When CaZnAsI in R-3m is calculated with rev-vdW-DF2, the ΔE$_f$ is -1.13 eV/atom.
We ran GGA-PBEsol on YNbO4 in I41/amd and found that its bulk modulus B$_0$ is 135 GPa.
When Pd$_3$In$_2$ in P$\bar{3}$m1 is calculated with RPA@r2SCAN (remark: doubtful: it includes the strain energy of another functional's geometry), the ΔE$_f$ is -0.44 eV/atom.
Measurements on unstrained YCuO2 (phase not stated) find an optical gap of 3.5 eV. We ran evGW0@r2SCAN on 2H-YCuO$_2$ in P6$_3$/mmc (-2.4% (10$\bar{1}$0) biaxial strain) and found that its calculated bandgap is 3.73 eV.
When LaPtPd$_2$Ga$_2$ in Cmmm (-3.6% (010) biaxial strain) is calculated with LAK, the DOS within ~0.2 eV of E$_F$ is 0.527 states/eV per atom.
We ran HSE on CsBrF$_2$ in R$\bar{3}$m (remark: doubtful) and found that its hole conductivity effective mass (directional harmonic mean) is 3.728 m₀.
We ran GGA-PBEsol on AsInS2 in R3m and found that its calculated bandgap is 0.30 eV.
When Mn$_6$ZnGe in P$\bar{6}$m2 is calculated with LDA, the DOS within ~0.2 eV of E$_F$ is 1.227 states/eV per atom, the spin polarisation near the Fermi level is 17.78 % and the largest local magnetic moment (spin contribution) is 2.823 μ_B.
We ran r²SCAN on Cr$_6$GaGe in Pm$\bar{3}$ (+2.4% (001) biaxial strain) (remark: doubtful) and found that its average nearest-neighbor distance ⟨d$_{NN}$⟩ is 2.325 Å.
When Nb2C3 in Cmcm is calculated with PET-MAD-S 1.6 (machine-learned potential), the minimum optical phonon frequency ω$_{min}$ at the Γ point (imaginary modes negative) is -201.0 cm^-1.
We ran r²SCAN on ZrPt$_5$Cu$_2$ in I4/mmm and found that its ΔE$_f$ is -0.63 eV/atom.
We ran GGA-PBEsol on SrMoW$_5$S$_8$ in P1 (at 5 gigapascals) and found that its V/N is 17.4 Å³ per atom.
We ran PBEsol+U on Ba$_2$TiSnO$_6$ in P4/mmm (applied [001]–[110] shear of +5.4%) (remark: doubtful) and found that its hole conductivity effective mass (directional harmonic mean) is 1.103 m₀.
When Ti$_3$Pt$_2$Ni in P2$_1$/m is calculated with GGA-PBEsol (remark: without LO-TO splitting), the highest optical phonon frequency at Γ is 281 cm^-1.
We ran HSE06+D3 on thiourea in P2$_1$/c (at 4 gigapascals) (remark: doubtful) and found that its m$_e$* is 1.35 m₀.
When Hg$_5$ZnS$_4$Te$_2$ in P3m1 is calculated with GAM, the V/N is 30.5 Å³ per atom.